Calculated properties

At the PBEsol level, w-Al₀.₇₅Sc₀.₂₅N:Lu with Lu at 4.17% of cation sites (stress-free, one quasi-random Al34Sc12Lu2N48 cell, single domain) (remark: the same calculation in r2SCAN+rVV10 missed its lab check) shows a piezoelectric constant d33 of 20.1 pm/V, a piezoelectric constant d31 of -7.5 pm/V, a piezoelectric constant d15 of -3.0 pm/V and a piezoelectric constant d33,f of a clamped film (along c) of 11.17 pm/V. According to HSE06, Zn/Sn co-substituted wurtzite GaN with cation-site fractions of 4.17% Zn and 4.17% Sn (stress-free, one quasi-random Ga44Zn2Sn2N48 cell, single domain) (remark: the same calculation in r2SCAN+rVV10 missed its lab check) has a piezoelectric constant d33 of 2.8 pm/V, a piezoelectric constant d31 of -1.4 pm/V, a piezoelectric constant d15 of -3.2 pm/V and a piezoelectric constant d33,f of a clamped film (along c) of 2.09 pm/V. According to PBEsol, wurtzite ZnS (stress-free, single domain) (remark: not checked against measurements) has a piezoelectric constant d33 of 1.9 pm/V, a piezoelectric constant d31 of -1.3 pm/V, a piezoelectric constant d15 of -3.5 pm/V and a piezoelectric constant d33,f of a clamped film (along c) of 1.13 pm/V. According to r2SCAN, In/Y co-substituted wurtzite AlN with cation-site fractions of 16.7% In and 16.7% Y (stress-free, one quasi-random Al32In8Y8N48 cell, single domain) (remark: the same calculation in r2SCAN+rVV10 missed its lab check) has a piezoelectric constant d33 of 9.1 pm/V, a piezoelectric constant d31 of -4.0 pm/V, a piezoelectric constant d15 of -4.9 pm/V and a piezoelectric constant d33,f of a clamped film (along c) of 5.83 pm/V. At the LDA level, polar orthorhombic (Pca21) Hf₀.₅Zr₀.₅O₂ with Ti on 18.8% of the cation sites (stress-free, one quasi-random Hf13Zr13Ti6O64 cell, single domain, axis 1 the long one and 3 along the polarization as counted from fluorite) (remark: not checked against measurements; uncertain, as one strain is very soft) shows a piezoelectric constant d33 of -2.9 pm/V, a piezoelectric constant d31 of -5.3 pm/V, a piezoelectric constant d32 of -2.7 pm/V, a piezoelectric constant d15 of -7.2 pm/V and a piezoelectric constant d24 of 10.5 pm/V. At the r2SCAN+rVV10 level, the polar Pca2₁ phase of ZrO₂ with 3.12 cat.% Lu and 3.12 cat.% Nb (stress-free, one quasi-random Zr30LuNbO64 cell, single domain, axis 1 the long one and 3 along the polarization as counted from fluorite) (remark: not checked against measurements) shows a piezoelectric constant d33 of -2.6 pm/V, a piezoelectric constant d31 of -3.0 pm/V, a piezoelectric constant d32 of -3.1 pm/V, a piezoelectric constant d15 of -3.1 pm/V, a piezoelectric constant d24 of 8.7 pm/V and a piezoelectric constant d33,f of a clamped film (along c) of -4.50 pm/V. According to r2SCAN, ZrO₂ (polar orthorhombic, No. 29) doped with Y on 12.5% of cation sites and F on 6.25% of anion sites (stress-free, one quasi-random Zr28Y4O60F4 cell, single domain, axis 1 the long one and 3 along the polarization as counted from fluorite) (remark: not checked against measurements) has a piezoelectric constant d33 of -1.7 pm/V, a piezoelectric constant d31 of -3.0 pm/V, a piezoelectric constant d32 of -2.4 pm/V, a piezoelectric constant d15 of -3.0 pm/V, a piezoelectric constant d24 of 8.3 pm/V and a piezoelectric constant d33,f of a clamped film (along c) of -3.33 pm/V. According to r2SCAN, wurtzite Zn₀.₆₇Mg₀.₃₃O:Ge with 2.08% cation-site substitution and 2.08% of cation sites vacant for charge compensation (stress-free, one quasi-random Zn30Mg16GeO48 cell, single domain) (remark: the same calculation in r2SCAN+rVV10 missed its lab check) has a piezoelectric constant d33 of 14.9 pm/V, a piezoelectric constant d31 of -6.5 pm/V, a piezoelectric constant d15 of -10.2 pm/V and a piezoelectric constant d33,f of a clamped film (along c) of 7.68 pm/V. At the r2SCAN+rVV10 level, wurtzite AlN with B on 2.08% of the cation sites (stress-free, one quasi-random Al47BN48 cell, single domain) (remark: this method missed its lab check) shows a piezoelectric constant d33 of 5.0 pm/V, a piezoelectric constant d31 of -2.0 pm/V, a piezoelectric constant d15 of -2.4 pm/V and a piezoelectric constant d33,f of a clamped film (along c) of 3.83 pm/V. At the r2SCAN+rVV10 level, Mg/Ta co-substituted wurtzite AlN with cation-site fractions of 25% Mg and 12.5% Ta (stress-free, one quasi-random Al30Mg12Ta6N48 cell, single domain) (remark: this method missed its lab check) shows a piezoelectric constant d33 of 13.4 pm/V, a piezoelectric constant d31 of -4.7 pm/V, a piezoelectric constant d15 of -2.9 pm/V and a piezoelectric constant d33,f of a clamped film (along c) of 8.82 pm/V. According to LDA, w-Ga₀.₇₅Sc₀.₂₅N:In with In at 8.33% of cation sites (stress-free, one quasi-random Ga32Sc12In4N48 cell, single domain) (remark: the same calculation in r2SCAN+rVV10 missed its lab check) has a piezoelectric constant d33 of 10.0 pm/V, a piezoelectric constant d31 of -4.1 pm/V, a piezoelectric constant d15 of -4.1 pm/V and a piezoelectric constant d33,f of a clamped film (along c) of 6.12 pm/V. At the r2SCAN+rVV10 level, Zn/Hf co-substituted wurtzite AlN with cation-site fractions of 25% Zn and 25% Hf (stress-free, one quasi-random Al24Zn12Hf12N48 cell, single domain) (remark: this method missed its lab check) shows a piezoelectric constant d33 of 26.7 pm/V, a piezoelectric constant d31 of -9.3 pm/V, a piezoelectric constant d15 of -3.3 pm/V and a piezoelectric constant d33,f of a clamped film (along c) of 14.74 pm/V. At the LDA level, wurtzite Al₀.₇₅Sc₀.₂₅N with substitutional Be on 12.5% of cations, charge-compensated by N vacancies on 4.17% of the N sublattice (stress-free, one quasi-random Al30Sc12Be6N46 cell, single domain) (remark: the same calculation in r2SCAN+rVV10 missed its lab check; functionals disagree widely) shows a piezoelectric constant d33 of 27.5 pm/V and a piezoelectric constant d33,f of a clamped film (along c) of 14.32 pm/V. According to LDA, polar orthorhombic (Pca21) Hf₀.₂₅Zr₀.₇₅O₂ with Ce on 3.12% of the cation sites (stress-free, one quasi-random Zr24Hf7CeO64 cell, single domain, axis 1 the long one and 3 along the polarization as counted from fluorite) (remark: not checked against measurements) has a piezoelectric constant d33 of -3.6 pm/V, a piezoelectric constant d31 of -0.7 pm/V, a piezoelectric constant d32 of -2.6 pm/V, a piezoelectric constant d15 of -1.7 pm/V, a piezoelectric constant d24 of 8.7 pm/V and a piezoelectric constant d33,f of a clamped film (along c) of -4.80 pm/V. At the r2SCAN+rVV10 level, Pca2₁ Hf₀.₅Zr₀.₅O₂ with 12.5% Lu on cation sites, compensated by vacancies on 3.12% of O sites (stress-free, one quasi-random Hf14Zr14Lu4O62 cell, single domain, axis 1 the long one and 3 along the polarization as counted from fluorite) (remark: not checked against measurements; functionals disagree widely) shows a piezoelectric constant d33 of -1.1 pm/V and a piezoelectric constant d33,f of a clamped film (along c) of -1.53 pm/V. At the PBEsol level, the polar Pca2₁ phase of HfO₂ with 3.12 cat.% Gd and 3.12 cat.% Nb (stress-free, one quasi-random Hf30GdNbO64 cell, single domain, axis 1 the long one and 3 along the polarization as counted from fluorite) (remark: not checked against measurements) shows a piezoelectric constant d33 of -2.1 pm/V, a piezoelectric constant d31 of -3.0 pm/V, a piezoelectric constant d32 of -1.9 pm/V, a piezoelectric constant d15 of -2.7 pm/V, a piezoelectric constant d24 of 8.1 pm/V and a piezoelectric constant d33,f of a clamped film (along c) of -3.63 pm/V.